According to r²SCAN, the neutral Mn vacancy in BaYMn$_{4}$P$_{4}$ (P4/mmm) (supercell size: 40 atoms) (remark: doubtful) has a mean outward shift of the defect site's first shell of neighbours of 0.005 Å and a largest shift of a host atom of 0.088 Å.

At the HISS level, the (0 1 0) surface of ordered LiBr$_{0.5}$I$_{0.5}$ (Cm) (film 8.6 angstroms in thickness) shows a calculated band gap of 5.93 eV.

At the HSE06 level, LaYAuZn (P4mm) shows a calculated band gap of 0.00 eV.

According to MACE-MPA-0 (machine-learned potential), La$_{2}$Ni$_{2}$Zn (Immm) has an energy of formation of -0.37 eV per atom.

At the MS0 level, the neutral Ni vacancy (next to 2 In, 6 Ni and 3 Sb) in Ni$_{6}$In$_{2}$BiSb (P-6m2) (supercell size: 30 atoms) shows a density of states within about 0.4 eV of the Fermi level of 0.559 states/eV per atom.

According to PBEsol, the (1 1 0) surface of ordered Zr$_{0.8}$Ti$_{0.2}$N (I4/m) (film 20.1 angstroms in thickness) has a density of states within about 0.2 eV of the Fermi level of 0.406 states/eV per atom.

At the HISS+SOC level, ordered AlP$_{0.8}$Sb$_{0.2}$ (I-4) shows a calculated band gap of 2.26 eV.

According to SCAN, a Pb atom occupying an Y lattice site in delafossite YCuO$_{2}$ (R-3m) (1 out of 7) (remark: doubtful: it includes the strain energy of another functional's geometry) has a substitution energy of 7.77 eV.

At the HSE06 level, the neutral Te self-interstitial in Ba$_{2}$GeTe$_{5}$ (Cm) (supercell size: 32 atoms) shows a density of states within about 0.4 eV of the Fermi level of 0.107 states/eV per atom.

According to PBEsol, a F atom occupying an O lattice site in Pb$_{2}$OClI (C2/m) (1 out of 6) (remark: doubtful) has a substitution energy of -0.27 eV.

According to r²SCAN, CuCoS$_{2}$ (P2$_{1}$/m) has a calculated band gap of 0.50 eV.

At the rVV10 level, a 2D sheet of BaBi$_{2}$O$_{4}$ (C2/m) (2-layer slab) shows an electron affinity of 2.43 eV.

According to PET-MAD-S 1.6 (machine-learned potential), Cd$_{3}$Zn$_{2}$Te$_{3}$Se$_{2}$ (Cm) has a volume of 29.7 Å³ per atom.

At the OFR2 level, the (100) surface of SrAgTeF (P4/nmm) (10.7 Å film) shows an ionization potential of 3.34 eV.

According to PBEsol, W substituting for Mo in Ti2MoSi2 (P4/mbm) (1 in 6) has a substitution energy of 0.22 eV.

According to r2SCAN+D3(BJ)-ATM, a N-on-O substitution (site 3 of 4) in vanadium titanium molybdenum oxide V2TiMoO8 (Cmm2, no. 35) (sublattice concentration 1/16) (remark: doubtful: it includes the strain energy of another functional's geometry) has a substitution energy of 3.42 eV.